Calculations on H-covered GaAs(110) at a coverage of 8.9 H atoms/nm², starting from the clean surface (1.35 nm² surface cell) with r2SCAN+rVV10 (remark: from a provisional projection) yield an initial-state average ICOHP of the back bonds to As left unbroken, for surface Ga that gains 1 added H neighbours of -5.45 eV and a mean ICOHP per intact Ga–As back bond in the modified surface, surface Ga carrying 1 added H of -4.84 eV.